Simulation summary

According to TPSS, ordered Ge$_{0.125}$Si$_{0.875}$ (space group P-43m) has a mean atomic volume of 20.6 Å³/atom. According to MACE-MPA-0 (machine-learned potential), BaSeTe (space group Cc) has a mean atomic volume of 38.8 Å³/atom. At the PET-MAD-S 1.6 (machine-learned potential) level, Hf2Zr3N5 (space group R-3m) (+1.5% biaxial strain in the (0001) plane) shows a mean atomic volume of 12.2 Å³/atom. According to PET-OMat-S (machine-learned potential), GeSeSn$_{2}$Te$_{2}$ (space group P3m1) has a mean atomic volume of 30.0 Å³/atom.